α-cristobalite SiO2(101) with 4.9 single silanols per nm², band of the Si-O stretch of OH bonded to Si (mixed with the bend of OH bonded to Si; motion of the slab's own bonds; the 3rd highest in wavenumber of 3 such; one mode per cell) at the reacting site after the step O-H* + SiPh(OMe)3 → O-SiPh(OMe)2* + MeOH, 1.6 nm² cell by DFT-PBEsol (remark: not checked against measurements; another conformer than in r2SCAN+rVV10; the product may have lower forms; rough, from few k-points) -> infrared intensity (per cell, summed over both in-plane directions) 95 km/mol
bare w-ZnO(10-10), surface Zn atom (bonded to 3 O, and to O of the adsorbate; level with the adsorbate-free surface's top heavy atom) beside intact adsorbed MoO2Cl2, surface concentration Γ = 0.75 nm⁻² by HSE06 ΔSCF on r2SCAN+rVV10 geometries (remark: its lab check passed, but had no case like this; partly dissociated, with a bond stretched by over 18%; its calibration, in a metal, may not carry over; at best metastable, as a reacted form is lower) -> core-level Zn 2p3/2 binding energy (from the vacuum level of the adsorbate-free surface, calibrated to one measured line) 1026.38 eV
N(CH3)2-precovered (3.0 nm⁻²), Si-terminated Mo3Si(110) with adsorbed MoCl5, periodic surface cell of 1.35 square nanometres by r2SCAN+rVV10//rev-vdW-DF2 (remark: the same calculation in rev-vdW-DF2 missed its lab check on clean surfaces; the layer rearranges into a higher form than its reference, and a lower one may exist) -> adsorption energy (negative if bound) -3.45 eV
C2H5-precovered (5.7 nm⁻²), Al-terminated Al3Ti(110) with adsorbed Ti(CH3)Cl3, periodic surface cell of 1.4 square nanometres by RPBE//rev-vdW-DF2 (remark: the same calculation in rev-vdW-DF2 missed its lab check on clean surfaces; an adsorbed state may be short-lived) -> adsorption energy (negative if bound) 0.22 eV